compound  symmetry  system  method  remark  weak-field ordinary Hall coefficient at 295 K with the magnetic field along the a axis [×10⁻¹⁰ m³/C]  low-field ordinary RH (295 K, H ∥ c) [×10⁻¹⁰ m³/C]  295 K ordinary Hall coeff. (low field, avg. over directions, − for electrons, + for holes) [×10⁻¹⁰ m³/C]
Ni3Ti-type ZrPd3  -  r2SCAN structure  r2SCAN + SOC + Boltzmann transport with a constant mean free path  the same calculation in r2SCAN missed its lab check; a component's sign depends on the scattering that is assumed  -1.51  17.0  4.64
Nb5Sb4  I4/m  r2SCAN structure  r2SCAN + Boltzmann transport with a constant relaxation time  this method missed its lab check on Hall coefficients for a constant mean free path  -1.88  -13.3  -5.68